Zn2YO6 (P-31m, no. 162)
functional: WC
remark: doubtful: the cells may be in different spin or electronic states, so their differences needn't come from the stated change
N(E) within ~0.2 eV of E_F: 1.407 states/eV per atom

AgCu3Al3 (I4mm)
functional: HSE
N(E) within ~0.2 eV of E_F: 0.138 states/eV per atom

PtMo2Se4Te2 (P-6m2)
functional: rev-vdW-DF2
N(E) within ~0.2 eV of E_F: 0.252 states/eV per atom

BiGaNa (C2/m, no. 12), shear strain of +1.2% between the [100] and [010] directions
functional: GGA-PBEsol
N(E) within ~0.2 eV of E_F: 0.125 states/eV per atom
energy relative to the unstrained structure: 0.098 meV per atom
σ_shear: 0.089 GPa

ReSrTeO6 (P312, no. 149)
functional: r²SCAN
N(E) within ~0.2 eV of E_F: 0.402 states/eV per atom
spin polarization near E_F: 100 %
maximum spin magnetic moment on a single atom: 0.686 Bohr magnetons

CuPdHf (I4mm, no. 107)
functional: MVS
N(E) within ~0.2 eV of E_F: 0.363 states/eV per atom
average electron speed at the Fermi level: 5.209 10⁵ m/s

AlGa4N3As2 (Cm, no. 8), keeping the In4AlN3As2 lattice
functional: HLE17
remark: doubtful: a control may not isolate what it is meant to, or may not be quite as described
N(E) within ~0.2 eV of E_F: 0.085 states/eV per atom

ZrLaAs2 (R-3m, no. 166)
functional: SCAN
N(E) within ~0.2 eV of E_F: 0.429 states/eV per atom
average electron speed at the Fermi level: 5.685 10⁵ m/s

Ag7Ir (Fm-3m, no. 225), keeping the IrPd7 lattice
functional: mBEEF
N(E) within ~0.2 eV of E_F: 0.376 states/eV per atom

Ag3NiIr2 (C2/m, no. 12)
functional: r2SCAN+rVV10
N(E) within ~0.2 eV of E_F: 1.123 states/eV per atom

Co4FeZr (F-43m, no. 216), -3.6% biaxial strain in (001), no Poisson relaxation
functional: r²SCAN
N(E) within ~0.2 eV of E_F: 0.743 states/eV per atom
spin polarization near E_F: -54.57 %
maximum spin magnetic moment on a single atom: 3.019 Bohr magnetons
atomic orbital magnetic moment (most magnetic element): 0.069 Bohr magnetons
energy relative to the unstrained structure: 45.26 meV per atom
average of the two in-plane principal stresses (tension taken as positive): -17.47 GPa

Sn2CuPd2Au (P3m1, no. 156), +1% axial strain along [1-100] at fixed cross-section
functional: WC
N(E) within ~0.2 eV of E_F: 0.342 states/eV per atom

Cu2ThSb2 (P-3m1, no. 164), ε_biax = +0.75% in the (0001) plane
functional: r²SCAN
N(E) within ~0.2 eV of E_F: 0.085 states/eV per atom
energy relative to the unstrained structure: 1.349 meV per atom
average of the two in-plane principal stresses (tension taken as positive): 1.374 GPa

Ir6MoNb (P-6m2, no. 187), under uniaxial strain of +2.4% in the [1-100] direction
functional: DFT-LDA
remark: doubtful: the average over energy may be far from the value at the Fermi level itself, and can even change the other way
N(E) within ~0.2 eV of E_F: 0.501 states/eV per atom

Ta4TiNbFe2 (P4/mmm)
functional: DFT-LDA
N(E) within ~0.2 eV of E_F: 0.736 states/eV per atom
spin polarization near E_F: 1.58 %
maximum spin magnetic moment on a single atom: 0.494 Bohr magnetons
atomic orbital magnetic moment (most magnetic element): 0.023 Bohr magnetons

Ti2GaC MAX phase (P63/mmc), -1.2% uniaxial strain along [0001]
functional: r²SCAN
N(E) within ~0.2 eV of E_F: 0.327 states/eV per atom
energy relative to the unstrained structure: 1.673 meV per atom
σ (uniaxial, tension positive): -3.190 GPa

La2SiO2 (I4/mmm, no. 139)
functional: v2-sregTM
N(E) within ~0.2 eV of E_F: 0.768 states/eV per atom

AlCuCo (I4mm, no. 107)
functional: r²SCAN
N(E) within ~0.2 eV of E_F: 0.432 states/eV per atom
average electron speed at the Fermi level: 4.370 10⁵ m/s

Ag2YbLiSb2 (P-3m1, no. 164), ε_biax = +3% in the (0001) plane
functional: GGA-PBEsol
remark: doubtful: the average over energy may be far from the value at the Fermi level itself, and can even change the other way
N(E) within ~0.2 eV of E_F: 0.973 states/eV per atom

Cu5Ni2Ru (C2/m, no. 12)
functional: GGA-PBEsol
N(E) within ~0.2 eV of E_F: 0.946 states/eV per atom
spin polarization near E_F: -22.93 %
maximum spin magnetic moment on a single atom: 0.750 Bohr magnetons

AuTa2 (C2/m, no. 12)
functional: WC
N(E) within ~0.2 eV of E_F: 0.821 states/eV per atom

SnCr2Nb6 (Imm2, no. 44), ε_biax = -1.5% in the (001) plane
functional: DFT-LDA
N(E) within ~0.2 eV of E_F: 1.038 states/eV per atom

La3Ni4Ga2 (C2/m), -1.6% biaxial strain in the (100) plane
functional: rMS-RPBEl
N(E) within ~0.2 eV of E_F: 0.799 states/eV per atom

SnHg2GeSb3P (P1, no. 1)
functional: r²SCAN
N(E) within ~0.2 eV of E_F: 0.027 states/eV per atom